Crystal  Case  Method  Remark  Segregation energy ΔE_seg from a bulk Cu substitutional site (negative if bound) [eV]
Mn solute at a Σ7 (111) twist boundary in fcc Cu  replacing Cu at the most compressed boundary site, coverage of one solute atom per 1.16 nm²  DFT (r2SCAN)  this method missed its lab check  0.02